Calculated properties

Q: What does optB86b-vdW give for a slab model of the (001) surface of Na2TiO3 (~8 Å thick, outermost Na replaced by Ag)?
A: The electron affinity is 3.84 eV.